Simulation summary

amorphous phase of In-Ga-Zn-O with 1:1:4 cation stoichiometry, O atom (bonded to 1 In and 3 Zn; 3.49 Å from the defect) at interstitial H (charge -1; as a hydroxyl; nearest metals In at 2.4 Å, Zn at 2.5 Å, In at 2.6 Å, Zn at 2.6 Å and Ga at 3.5 Å) by LAK on r²SCAN geometries (remark: such values missed their lab check; a learned potential made the glass; it may ionize in a larger cell; metals trap two of the electrons, and in HSE06 such forms are almost never as stable as charge +1) → quadrupole coupling C_Q of ¹⁷O 2.93 MHz
capture of a free electron by vapor-phase AlH2(NCO) with dissociation to AlH2⁻ + NCO by r²SCAN-D4//ωB97X-D3(BJ) (remark: not checked against measurements) → thermochemical threshold energy at 0 K 4.22 eV
HF adsorbed at 2.3 nm⁻² on hydroxylated bixbyite In2O3(111) bearing 3.4 bridge-bonded OH per nm², cell area 1.78 nm² by r²SCAN+rVV10 (remark: a rebuilt layer, which a real surface needn't reach; from a provisional projection) → mean ICOHP of the intact back bonds to In before the modification (surface O bonded to 1 H of the added atoms) -3.93 eV, mean ICOHP of the intact back bonds to In after the modification (surface O bonded to 1 H of the added atoms) -3.01 eV
Mg1 Pt1 Sr1 (Pnma), after r2SCAN structural relaxation, unit cell with b < a < c by PBEsol + Boltzmann transport with a constant mean free path (remark: the same calculation in r2SCAN missed its lab check; the mean Hall coefficient's sign depends on the scattering that is assumed) → ordinary weak-field Hall coefficient at 295 K (negative if electron-like) (field along a) -3.02 ×10⁻¹⁰ m³/C, ordinary weak-field Hall coefficient at 295 K (negative if electron-like) (field along b) 1.05 ×10⁻¹⁰ m³/C, ordinary weak-field Hall coefficient at 295 K (negative if electron-like) (field along c) -3.11 ×10⁻¹⁰ m³/C, ordinary weak-field Hall coefficient at 295 K (negative if electron-like) (averaged over directions) -1.69 ×10⁻¹⁰ m³/C
YAG (yttrium aluminum garnet) (Ia-3d), tungsten-for-yttrium substitution (WY) by r²SCAN with HSE06 band edges (remark: such peaks were too low in GaN) → emission peak if radiative (electron capture at charge +2) 2.10 eV
bare monoclinic ZrO2(-111), etch step CF4(g) → CF3 (on 1 O) + F (on 1 Zr) (CF4 breaking its C-F bond), 1.33 nm² cell by rev-vdW-DF2//r²SCAN+rVV10 (remark: not checked against measurements) → adsorption energy before reaction (negative if bound) -0.24 eV, reaction energy (from the separated reactants to the product) -1.88 eV
gas-phase dissociative attachment (e + GeF4(OH2) → F + GeF3(OH2)⁻, anion made up of weakly associated fragments) by r²SCAN-D4//ωB97X-D3(BJ) (remark: not checked against measurements) → thermochemical threshold energy at 0 K 1.33 eV
the reaction CH3C(C)CH* → CH3CC* + CH* on Ru(10-11) by r²SCAN+rVV10//rev-vdW-DF2 (remark: not checked against measurements) → reaction energy (each species adsorbed separately) -0.74 eV